Simulation summary

At the RPBE//rev-vdW-DF2 level, the reaction MoCl4* + Si* → MoCl3* + SiCl* on Si-terminated hexagonal MoSi2(10-11) (remark: this method puts whole depositions too far uphill; the surface itself rearranges) shows a ΔE_rxn (species adsorbed separately) of -0.85 eV.